DFT results

non-polar orthorhombic HfO₂ (space group Pbcn) doped with 6.25 cat.% Ti, polar-phase (111) in-plane lattice, ε_∥ = +3%, this phase in its lowest-energy epitaxial orientation, single quasirandom Hf₃₀Ti₂O₆₄ supercell by r2SCAN+rVV10 -> Q_Bader(Ti), mean 2.38 e, Q_Bader(Hf), mean 2.74 e, Q_Bader(O), mean -1.36 e
monoclinic (P21/c) ZrO2 with Ti on 6.25% of the cation sites, clamped to the polar phase's (001) plane at -2% biaxial strain, in its own lowest orientation, one quasi-random Zr30Ti2O64 cell by r2SCAN+rVV10 -> Q_Bader(Ti), mean 2.35 e, Q_Bader(Zr), mean 2.68 e, Q_Bader(O), mean -1.33 e